compound, system, theory, remark, result
Mg at the Σ9 (114)[1-10] symmetric tilt grain boundary in bcc W, "most stable site, one solute atom per 0.85 nm²", r²SCAN, -, d_min(Mg-W) at the Mg solute 2.82 Å; Bader charge of solute Mg 1.60 e; Voronoi volume V_V of solute Mg 20.6 Å³
"Ga-site-doped InGaZnO4 (R3m, W/(W + Ga) = 4 at.%, N_W = 4.9×10²⁰ cm⁻³)", "Ga and Zn each in their own layers, supercell of neutral dopants, lattice constants from undoped r2SCAN, 3m dopant site, SOC not included", TASK on r²SCAN geometries, "not checked against measurements; another form is close in energy, and other methods may prefer it; one dopant per cell can't show mixed charge states", free-electron count per dopant 1
the reaction RuCl4* + AlH2* → AlH2Cl* + RuCl3* on Al/Ru-terminated RuAl(110), -, harmonic transition-state theory on r²SCAN+rVV10//rev-vdW-DF2, the same calculation in rev-vdW-DF2 missed its lab check on barriers; the slab's lower magnetic state isn't used; further bonds break past the saddle, "log10 of the forward rate constant in s⁻¹ at 200 °C, per site at unit coverages 4.4; log10 of the forward rate constant in s⁻¹ at 300 °C, per site at unit coverages 5.9; log10 of the forward rate constant in s⁻¹ at 400 °C, per site at unit coverages 6.9; log₁₀(k_−1/s⁻¹), reverse step, per site with θ = 1 for each reacting adsorbate, T = 300 °C -0.5"
Ge(100)-(2×1):H with one H bonded to each Ge of every dimer, "gain peak (mostly the symmetric C-H stretch of CH3 bonded to N; the higher in wavenumber of 2 such) in the infrared difference spectrum (after less before, reacting groups only, field normal to the surface, 20 cm-1 line width) of the step Ge-H* + Hf(NMe2)4 → Ge-Hf(NMe2)3* + HNMe2, 1.3 nm² per periodic cell", r²SCAN+rVV10, the product may have lower forms, harmonic frequency 2948 cm^-1